Calculations on MoRu12 (Im-3) with MGGAC yield an electronic density of states near the Fermi level (within about 0.4 eV) of 1.093 states/eV per atom.